Crystal; Symmetry; Theory; ΔHf [eV atom⁻¹]
FeBeSi; Fdd2; r²SCAN; -0.27
chalcopyrite copper aluminum sulfide; No. 122; r2SCAN+rVV10; -0.98
rhombohedral KCdWTe₂Cl₃; No. 146; r2SCAN+rVV10; -1.10
hexagonal lead polonide; No. 194; r2SCAN+rVV10; -0.30